Q: What does DFT (r2SCAN) give for Ni1 Pt2 Si3 Ti3 (Cm)?
A: The enthalpy of formation is -1.0 eV atom⁻¹.

Task: estimate the r2SCAN+rVV10 result for Pd2CuSn (Fm-3m).
Answer: enthalpy of formation -0.4 eV atom⁻¹